Calculated properties

HISS+SOC run on orthorhombic NaSr3Sb2H in No. 71 finished: theoretical band-gap energy = 1.59 eV
HSE06 run on monoclinic lanthanum yttriate (LaYO3) in No. 12 finished: theoretical band-gap energy = 5.48 eV